First-principles data

Calculations on AlAs (F-43m) with C on 3.12% of the As sites (6.8×10²⁰ cm⁻³) (periodic array of neutral dopants, at the undoped r2SCAN lattice, no spin-orbit coupling) with LAK on r2SCAN geometries (remark: the same calculation in HSE06 missed its lab check) yield a hole Drude effective mass of 0.579 m_0 and an unscreened free-carrier plasma energy of 1.28 eV.
Calculations on BAs (space group F-43m) doped with Ge to 1.1×10²¹ cm⁻³ (3.12% substitution of As) (periodic array of neutral dopants, at the undoped r2SCAN lattice, no spin-orbit coupling) with TASK on r2SCAN geometries (remark: the same calculation in HSE06 missed its lab check) yield a hole Drude effective mass of 0.315 m_0 and an unscreened free-carrier plasma energy of 2.24 eV.
With r2SCAN meta-GGA, we obtain for heavily doped AlSb (F-43m) with 1.56% substitution of Sb by Si ([Si] = 2.7×10²⁰ cm⁻³) (periodic array of neutral dopants, at the undoped r2SCAN+rVV10 lattice, no spin-orbit coupling) (remark: the same calculation in HSE06 missed its lab check) a hole Drude effective mass of 0.405 m_0 and an unscreened free-carrier plasma energy of 0.954 eV.
Calculations on InAs (space group F-43m) doped with Sn to 1.1×10²¹ cm⁻³ (6.25% substitution of As) (periodic array of neutral dopants, at the undoped r2SCAN+rVV10 lattice, no spin-orbit coupling) with HSE06 on r2SCAN geometries (remark: this method missed its lab check; the mass is rough, as the band is strongly mixed) yield a hole Drude effective mass of 0.459 m_0 and an unscreened free-carrier plasma energy of 1.83 eV.
Calculations on AlP (F-43m) with C on 1.56% of the P sites (3.8×10²⁰ cm⁻³) (periodic array of neutral dopants, at the undoped r2SCAN lattice, no spin-orbit coupling) with r2SCAN meta-GGA (remark: the same calculation in HSE06 missed its lab check) yield a hole Drude effective mass of 0.639 m_0 and an unscreened free-carrier plasma energy of 0.906 eV.
With LAK on r2SCAN geometries, we obtain for InAlP2 in the P-4m2 structure with 3.12% substitution of Al by Zn (3.4×10²⁰ cm⁻³) (ordered alloy, periodic array of neutral dopants, at the undoped r2SCAN lattice, no spin-orbit coupling) (remark: the same calculation in HSE06 missed its lab check) a hole Drude effective mass of 0.645 m_0 and an unscreened free-carrier plasma energy of 0.853 eV.
With LAK on r2SCAN geometries, we obtain for heavily doped AlSb (F-43m) with 3.12% substitution of Al by Be ([Be] = 5.4×10²⁰ cm⁻³) (periodic array of neutral dopants, at the undoped r2SCAN+rVV10 lattice, no spin-orbit coupling) (remark: the same calculation in HSE06 missed its lab check) a hole Drude effective mass of 0.421 m_0 and an unscreened free-carrier plasma energy of 1.32 eV.